DFT results

cubic calcium zirconate | HSEsol | computed electronic band gap 4.86 eV
sodium bromate in P2₁3 | AM05 | computed electronic band gap 4.66 eV; vs experiment: optical gap = 4.85 eV (single crystal, fundamental absorption, indirect transitions, optical absorption)
potassium antimonide (KSb) in P2₁/c, on the r2SCAN+rVV10 structure | DD-r2SCANH with spin-orbit coupling | computed electronic band gap 1.48 eV; vs experiment: band gap = 0.9 eV
CsGeB3O7 in Pna21 | r2SCAN+D3 | computed electronic band gap 5.58 eV; vs experiment: band gap = 5.76 eV